Calculated properties

gas-phase conversion of SiH3N(CH3)2 to SiH3OCHO via protonolysis by HCOOH with release of HN(CH3)2
functional: transition-state theory with Eckart tunneling on PBE0-D3(BJ)//ωB97X-D3(BJ)
remark: the same calculation in ωB97M-V missed its lab check on rates; overstated, as the saddle lies below the reactants
base-10 logarithm of the limiting high-pressure rate constant k∞ in cm³ molecule⁻¹ s⁻¹ at 100 °C: -10.8
base-10 logarithm of the limiting high-pressure rate constant k∞ in cm³ molecule⁻¹ s⁻¹ at 200 °C: -11.7
base-10 logarithm of the limiting high-pressure rate constant k∞ in cm³ molecule⁻¹ s⁻¹ at 300 °C: -12.2
base-10 logarithm of the limiting high-pressure rate constant k∞ in cm³ molecule⁻¹ s⁻¹ at 400 °C: -12.6